According to HSE06 on r2SCAN geometries, SiGe (F-43m) with Mn on 3.12% of the Si sites (7.3×10²⁰ cm⁻³) (ordered alloy, periodic array of neutral dopants, at the undoped r2SCAN lattice, no spin-orbit coupling) (remark: not checked against measurements) has a shift of the conduction band minimum on doping, referenced to the host atomic cores of 0.054 eV, a remaining spectral weight at the bottom of the conduction band of 93 %, a percentage contribution of manganese to the conduction band minimum (CBM) of 3.2 % and a CBM spin splitting (minority − majority) of -0.052 eV.